First-principles data

- Tl2Ag2NpS4 in C2/m, No. 12: r2SCAN meta-GGA effective density of states in the valence band at room temperature 2.7e+19 per cm³, splitting between the top valence band and the next same-spin band 0.17 eV, energy separation between the spin-up and spin-down valence-band maxima 0.26 eV
- Na2CuMnBr6 in P1, No. 1: r2SCAN+U+rVV10 effective density of states in the valence band at room temperature 2.3e+20 per cm³, splitting between the top valence band and the next same-spin band 0.01 eV, energy separation between the spin-up and spin-down valence-band maxima 0.16 eV
- CsRbMnF6 in F-43m, No. 216: r2SCAN+U effective density of states in the valence band at room temperature 8.1e+20 per cm³, splitting between the top valence band and the next same-spin band 0.00 eV, energy separation between the spin-up and spin-down valence-band maxima 0.39 eV
- C32H28N4NiO8 in P-1, No. 2: r2SCAN+rVV10 effective density of states in the valence band at room temperature 8.7e+20 per cm³, splitting between the top valence band and the next same-spin band 0.44 eV, energy separation between the spin-up and spin-down valence-band maxima 0.34 eV